First-principles data

- HfF4(-111) surface, reaction Hf* + 4 F* + 2 SiH4(g) → Hf vacancy + HfH2F2(g) + 2 SiH3F(g) at a top Hf atom (originally bonded to 6 F), lateral cell area of 1.78 nm²: RPBE//r2SCAN+rVV10 (remark: r2SCAN+rVV10 missed its lab check on which materials etch) net reaction energy per atom removed 3.38 eV
- 5-coordinate surface site on α-AlF3(01-12), reaction Al* + 3 F* + H2O(g) → Al vacancy + AlF2(OH)(g) + HF(g) at a top Al atom (originally bonded to 5 F), lateral cell area of 1.92 nm²: rev-vdW-DF2//r2SCAN+rVV10 (remark: r2SCAN+rVV10 missed its lab check on which materials etch) net reaction energy per atom removed 5.20 eV